Computed values

crystal, space group, functional, "electrons per atom (filled shells, La 5d)", "band centre from the Fermi level (filled shells, La 5d) [eV]", "electrons per atom (filled shells, La 4f)", "band centre from the Fermi level (filled shells, La 4f) [eV]", "electrons per atom (filled shells, Cu 3d)", "band centre from the Fermi level (filled shells, Cu 3d) [eV]"
LaCu2GeSi, I4mm, DFT-r2SCAN, 2.3, -2.77, 0.2, -2.00, 9.7, -3.48